Simulation summary

Q: What does PET-MAD-S 1.6+D3(BJ) (machine-learned potential) give for chalcopyrite SnZnSb<sub>2</sub> (uniaxial [110] strain of -2%)?
A: The lowest zone-center optical phonon frequency (negative if imaginary) is 55.24 cm-1.

Q: What does DFT-r2SCAN give for Li<sub>2</sub>RbSbBr<sub>6</sub> (R-3, no. 148) (+1.6% (0001) biaxial strain)?
A: The lowest zone-center optical phonon frequency (negative if imaginary) is 39.22 cm-1.